Crystal, Case, Functional, Remark, Kinetic energy of the projectile (at 21.9 fs) [eV], Kinetic energy of the projectile (at 22.8 fs) [eV], Kinetic energy of the projectile (at 67.4 fs) [eV], Kinetic energy of the projectile (at 218.9 fs) [eV], Kinetic energy of the projectile (at 389.9 fs) [eV], Kinetic energy of the projectile (at 503.9 fs) [eV]
bare Si(100)-p(2×2) surface with asymmetric dimers, "one impact of a neutral 75 eV Ar atom, perpendicular impact on a slab at 0 K, lateral offsets of 1.79 Å from an uppermost Si and 0.84 Å from Si lying 1.4 Å below the top, depth positive below the highest host atom", r²SCAN molecular dynamics, "one trajectory, not a mean", 47.98, 44.15, 4.11, 0.73, 2.12, 2.30